DFT results

DD-PBE0 on HSE06 geometries gives a defect pair of yttrium-site zirconium and an yttrium-site vacancy in bixbyite yttrium(III) oxide (charge -1, spin 1/2, on the Y site with 6 O at a mean 2.28 Å and the Y site with 6 O at a mean 2.28 Å, about C1 symmetry, nucleus: Y with 6 O at 2.11 to 2.40 Å, 2.4 Å from the atom with the most spin) (remark: this charge is never the stable one) a Voronoi atomic spin population ρ of -0.005 electrons.
r2SCAN on HSE06 geometries predicts that a defect pair of zirconium-site lanthanum and oxygen-site nitrogen in zircon (ZrSiO4) (charge 0, spin 1, about Cs symmetry, nucleus: Si with 3 O at 1.58 to 1.60 Å and 1 N at 1.79 Å, 1.79 Å from the atom with the most spin) (remark: the ground state is unsure) has a Voronoi atomic spin population ρ of -0.005 electrons.
r2SCAN on HSE06 geometries gives In on Hf's site in HfO2 (space group Pca21) (charge -2, spin 1/2, about C1 symmetry, nucleus: Hf with 7 O at 2.03 to 2.29 Å, 3.67 Å from the atom with the most spin) (remark: this charge is never the stable one; the electron may be partly the host's own) a Voronoi atomic spin population ρ of 0.017 electrons.
DD-PBE0 on HSE06 geometries predicts that Ga on Hf's site next to Si on Hf's site in HfZrO4 (space group Pc) (polar orthorhombic phase, Hf and Zr in alternate (001) planes, charge 0, spin 1/2, about C1 symmetry, nucleus: Zr with 7 O at 2.04 to 2.33 Å, 3.45 Å from the atom with the most spin) (remark: a lower, rearranged state exists) has a Voronoi atomic spin population ρ of -0.002 electrons.
r2SCAN on HSE06 geometries gives Ga on Si's site next to interstitial Cu in alpha-quartz SiO2 (space group P3221) (charge -1, spin 1/2, about C1 symmetry, nucleus: Si with 4 O at 1.64 to 1.72 Å and 1 Cu at 2.34 Å, 2.34 Å from the atom with the most spin) (remark: this charge is never the stable one) a Voronoi atomic spin population ρ of 0.188 electrons.
r2SCAN on HSE06 geometries predicts that a defect pair of lanthanum-site silicon and an oxygen-site vacancy in hexagonal lanthanum(III) oxide (space group P-3m1, trigonal) (charge 0, spin 1/2, on the O site with 4 La at a mean 2.39 Å, about Cs symmetry, nucleus: Si with 3 O at 1.71 to 1.74 Å, part of the defect, 3.96 Å from the atom with the most spin) (remark: this charge is never the stable one) has a Voronoi atomic spin population ρ of 0.015 electrons.
HSE06 hybrid DFT gives a defect pair of silicon-site phosphorus and silicon-site phosphorus in disilicon dinitride oxide (Si2N2O) (space group Cmc2_1, orthorhombic) (charge +1, spin 1/2, about C1 symmetry, nucleus: Si with 1 O at 1.61 Å and 3 N at 1.71 to 1.75 Å, 3.01 Å from the atom with the most spin) (remark: this charge is never the stable one) a Voronoi atomic spin population ρ of 0.009 electrons, a s-projected spin magnetization within the atom's PAW sphere of 0.002 electrons, a p contribution to the site's PAW-sphere spin magnetisation of 0.004 electrons and a N_d↑ − N_d↓ in the atom's PAW sphere of 0.002 electrons.
r2SCAN on HSE06 geometries gives a defect pair of gallium-site tin and a gallium-site vacancy in gallium(III) arsenide (GaAs) (charge 0, spin 1, about Cs symmetry, nucleus: As with 3 Ga at 2.44 to 2.46 Å, 3.71 Å from the atom with the most spin, mean of 2 alike) (remark: probably depends on the cell's size) a Voronoi atomic spin population ρ of 0.291 electrons.
r2SCAN on HSE06 geometries predicts that a defect pair of oxygen-site carbon and zirconium-site titanium in monoclinic zirconium oxide (space group P2_1/c, monoclinic) (charge -1, spin 1/2, on the O site with 4 Zr at a mean 2.21 Å, about C1 symmetry, nucleus: Zr with 6 O at 2.04 to 2.32 Å and 1 C at 2.26 Å, 2.26 Å from the atom with the most spin) (remark: this charge is never the stable one) has a Voronoi atomic spin population ρ of 0.026 electrons.
HSE06 hybrid DFT gives a defect pair of a substitutional gold atom and interstitial chromium in elemental silicon (Si) (charge +1, spin 1, about C3v symmetry, nucleus: Au with 4 Si at 2.36 to 2.49 Å and 1 Cr at 2.59 Å, part of the defect, 2.59 Å from the atom with the most spin) (remark: may be spin-contaminated) a Voronoi atomic spin population ρ of -0.333 electrons, a s-projected spin magnetization within the atom's PAW sphere of -0.007 electrons, a p contribution to the site's PAW-sphere spin magnetisation of -0.172 electrons and a N_d↑ − N_d↓ in the atom's PAW sphere of -0.046 electrons.
r2SCAN on HSE06 geometries predicts that silicon-site ruthenium in 4H-carborundum (space group P6_3mc, hexagonal) (4H polytype, charge +1, spin 1/2, on the hexagonal site of Si, about C1 symmetry, nucleus: Si with 4 C at 1.87 to 1.90 Å, 3.11 Å from the atom with the most spin) (remark: sensitive to the k-mesh) has a Voronoi atomic spin population ρ of 0.012 electrons.
PBEsol on HSE06 geometries predicts that silicon-site nickel in zinc-blende GeSi (an ordered alloy, charge -1, spin 1/2, about Cs symmetry, nucleus: Si with 4 Ge at 2.40 to 2.43 Å, 3.96 Å from the atom with the most spin, mean of 2 alike) (remark: not the lowest state that a search found; not HSE06's ground state) has a Voronoi atomic spin population ρ of 0.004 electrons.
PBEsol on HSE06 geometries gives vanadium (V, which isn't a vacancy) on Mg's site in MgO (space group Fm-3m) (charge +1, spin 1, about D4h symmetry, nucleus: V with 6 O at 2.02 to 2.08 Å, part of the defect and with the most spin) a Voronoi atomic spin population ρ of 1.792 electrons.
r2SCAN on HSE06 geometries gives interstitial cobalt in germanium (Ge) (at the measured lattice, charge +1, spin 1, about Td symmetry, nucleus: Co with 10 Ge at 2.52 to 2.85 Å, part of the defect and with the most spin) a Voronoi atomic spin population ρ of 1.786 electrons.
PBEsol on HSE06 geometries predicts that gallium-site hafnium in gallium(III) phosphide (GaP) (charge 0, spin 1/2, about D2 symmetry, nucleus: P with 3 Ga at 2.35 to 2.36 Å and 1 Hf at 2.49 Å, 2.49 Å from the atom with the most spin, mean of 4 alike) has a Voronoi atomic spin population ρ of 0.035 electrons.
DD-PBE0 on HSE06 geometries gives tin-site chromium in cassiterite (stannic oxide) (charge +1, spin 1/2, about D2h symmetry, nucleus: Sn with 6 O at 2.06 to 2.09 Å, 5.87 Å from the atom with the most spin, mean of 4 alike) (remark: the ground state is unsure) a Voronoi atomic spin population ρ of 0.000 electrons.
r2SCAN on HSE06 geometries predicts that a defect pair of silicon-site carbon and silicon-site magnesium in β-trisilicon tetranitride (space group P6_3/m, hexagonal) (charge -1, spin 1/2, about C1 symmetry, nucleus: Si with 4 N at 1.70 to 1.75 Å, 1.7 Å from the atom with the most spin) has a Voronoi atomic spin population ρ of 0.007 electrons.
HSE06 hybrid DFT gives interstitial platinum in gallium(III) nitride (GaN) (charge +1, spin 1/2, about C1 symmetry, nucleus: Pt with 3 N at 1.95 to 2.45 Å and 5 Ga at 2.23 to 2.67 Å, part of the defect and with the most spin) a Voronoi atomic spin population ρ of 0.344 electrons, a s-projected spin magnetization within the atom's PAW sphere of 0.001 electrons, a p contribution to the site's PAW-sphere spin magnetisation of 0.006 electrons and a N_d↑ − N_d↓ in the atom's PAW sphere of 0.328 electrons.
PBEsol on HSE06 geometries gives N on P's site next to O on P's site in zinc-blende InP (space group F-43m) (charge 0, spin 1/2, about Cs symmetry, nucleus: In with 4 P at 2.56 Å, 4.25 Å from the atom with the most spin, mean of 2 alike) a Voronoi atomic spin population ρ of 0.014 electrons.
HSE06 hybrid DFT predicts that a defect pair of oxygen-site fluorine and aluminum-site hafnium in alpha-aluminium oxide (space group R-3c, rhombohedral) (charge +1, spin 1/2, about C1 symmetry, nucleus: Al with 5 O at 1.77 to 2.03 Å, 2.8 Å from the atom with the most spin) has a Voronoi atomic spin population ρ of 0.124 electrons, a s-projected spin magnetization within the atom's PAW sphere of 0.016 electrons, a p contribution to the site's PAW-sphere spin magnetisation of 0.030 electrons and a N_d↑ − N_d↓ in the atom's PAW sphere of 0.015 electrons.
r2SCAN on HSE06 geometries predicts that oxygen-site selenium in bixbyite indium sesquioxide (space group Ia-3, cubic) (charge +1, spin 1/2, about C1 symmetry, nucleus: In with 5 O at 2.09 to 2.24 Å and 1 Se at 2.90 Å, 2.9 Å from the atom with the most spin) (remark: this charge is never the stable one) has a Voronoi atomic spin population ρ of 0.031 electrons.
PBEsol on HSE06 geometries predicts that gallium-site tungsten in indium gallium zinc oxide (InGaZnO4) (space group P2/m, monoclinic) (Ga and Zn ordered in rows, charge +1, spin 1, about Cs symmetry, nucleus: Zn with 4 O at 1.95 to 2.03 Å, 3.24 Å from the atom with the most spin, mean of 2 alike) has a Voronoi atomic spin population ρ of 0.008 electrons.